Computed values

potassium dioxodithiomolybdate (K2MoO2S2) [C2/c, #15], Sb-on-S substitution, substituted fraction x = 1/8 | DFT-PBEsol | substitution energy: 2.91 eV
SrCaHgP2 [Cmc2_1, #36] | MACE-MPA-0 (machine-learned potential) (remark: without LO-TO splitting) | highest zone-center phonon: 268 cm⁻¹
perovskite lanthanum yttriate, Pb-on-Y substitution, substituted fraction x = 1/8 | DFT (LDA) (remark: doubtful) | net spin moment of the cell: 0.434 μB | largest spin moment on one atom: 0.164 μB
ordered Hf0.5Zr1.5Pd [P4mm, #99] | WC | calculated band gap: 0.00 eV
Ba5Ga2Al3Sn [P-6m2, #187], Cd-on-Ga substitution, Cd doping level: 25% | DFT-PBEsol | density of states within about 0.4 eV of the Fermi level: 0.475 states/eV per atom
D019 Ti3Sn | DFT-r2SCAN | lattice constant a: 5.891 Å | lattice constant c: 4.746 Å; vs experimental value: a = 5.9 Å (Ni3Sn type)
Ti3Ag2Al [P4/mmm, #123] | r²SCAN+rVV10 | spin polarisation near the Fermi level: 10.84 % | largest spin moment on one atom: 0.893 μB
Cd2Zn2S3Te [R3m, #160] | N12-SX | calculated band gap: 0.63 eV
SrZr2Pt2 [I4/mmm, #139], neutral Sr vacancy, 25 atoms/cell | DFT-HSE06 | density of states within about 0.4 eV of the Fermi level: 0.481 states/eV per atom
Co5Ni3 [Cmmm, #65], Rh-on-Co substitution (site 1 of 3), substituted fraction x = 1/20 | DFT-r2SCAN | density of states within about 0.4 eV of the Fermi level: 0.872 states/eV per atom | spin polarisation near the Fermi level: -69.06 % | net spin moment of the cell: 44.78 μB | largest spin moment on one atom: 2.007 μB
Mg3Pt7(100) surface [C2/m, #12], t_film = 13.9 Å | DFT-r2SCAN | work function: 4.13 eV
Ti8C6SbAs [P2/m, #10] | GFN1-xTB (tight binding) | volume: 11.0 Å³ per atom
MgZrRh(001) surface [Pnma, #62], t_film = 16.3 Å | DFT-r2SCAN | mean distance to the nearest neighbour: 2.625 Å | distance between the film's outermost nuclei: 14.59 Å | shortest distance between two atoms: 2.455 Å
CdSn2O2Br2 [C2/m, #12], freestanding sheet, 2-layer stack | HSE12s | electron affinity: 3.41 eV
Ti6CuAl5 [Cmmm, #65], neutral Ti-on-Al antisite defect (site 2 of 3), 36 atoms/cell | DFT-r2SCAN | mean outward shift of the defect site's first shell of neighbours: 0.005 Å | largest shift of a host atom: 0.070 Å
AgAuSn [F-43m], neutral Au-on-Sn antisite, 24-atom cell, from the pure elements | mBEEF (remark: doubtful: it includes the strain energy of another functional's geometry) | formation energy: 1.04 eV
A15 V3Ir, Pt-on-Ir substitution, Pt doping level: 25% | DFT-HSE06 | density of states within about 0.4 eV of the Fermi level: 0.571 states/eV per atom
ScAuZnIn [F-43m], (110) surface, 9.4 Å film | DFT-r2SCAN | work function: 4.27 eV
cubic V4GaSe8, Fe-on-vanadium substitution, Fe doping level: 25% | PBEsol+DMFT | largest lasting moment of a d shell in the paramagnet: 0.891 μB | largest instantaneous moment of a d shell: 1.978 μB
LaIn3Bi2 [C2/c], (001) surface, 4.6 Å film | WC | ionization energy: 4.04 eV
GdCrO3 [Pnma], (100) surface, 11.0 Å film | DFT-HSE06 (remark: not the ground state) | electron affinity: 2.66 eV
K2CdGeSe4 [I-42m, #121] | PET-OMat-S (machine-learned potential) | elastic constant C44: 6.49 GPa | Poisson's ratio (Hill average): 0.287 | longitudinal speed of sound in a polycrystal: 2.854 km/s | transverse speed of sound in a polycrystal: 1.559 km/s | elastic Debye temperature: 168.2 K
Fe3Co [P4/nmm] | EAM (force field) | shear modulus (Hill average): 74.69 GPa | Young's modulus (Hill average): 196.7 GPa | elastic constant C11: 224.8 GPa | elastic constant C12: 155.5 GPa | elastic constant C13: 155.3 GPa | elastic constant C33: 226.4 GPa
AgZn2Ga [R3m, #160], In-on-Zn substitution (site 1 of 2), In doping level: 25% | DFT-PBEsol | density of states within about 0.4 eV of the Fermi level: 0.297 states/eV per atom
In2Ga2AlN5 [C2], (100) surface, 14.8 Å film | MS1 | electron affinity: 5.11 eV
Ca2Ni3GaSi4 [P-4m2, #115], Sc-on-Ca substitution, substituted fraction x = 1/8 | DFT-r2SCAN | lattice constant a: 3.935 Å | lattice constant c: 9.901 Å | mean distance from the doped site to its 16 nearest neighbours: 3.051 Å | change in volume per atom: -1.177 %
Pb4SnS2Se3(11-20) surface [R-3m, #166], t_film = 6.4 Å | DFT-PBEsol | electron affinity: 3.98 eV
Au3Ag2In4 [P3m1, #156] | DFT-HSE06 (remark: doubtful: it includes the strain energy of another functional's geometry) | formation energy: -0.16 eV per atom
PtCu2Al [P4/mmm] | rMS-RPBEl | density of states within about 0.4 eV of the Fermi level: 0.362 states/eV per atom
Nb2CoRuAl [C2/c, #15] | DFT-r2SCAN | volume: 15.3 Å³ per atom
MgCd3HgTe5 [Cm], (010) surface, 9.2 Å film | WC | calculated band gap: 1.41 eV
strontium tin oxide (SrSnO3) [C222_1, #20], Cl-on-O substitution (site 1 of 4), substituted fraction x = 1/24 | DFT-r2SCAN | mean distance from the doped site to its 2 nearest neighbours: 2.566 Å | change in volume per atom: 6.337 %